Computed values

HSE06@PBE predicts that Cs2PbGeI6 (Fm-3m) (+1% biaxial strain in the (001) plane) has a computed minimum direct energy gap of 1.213 eV.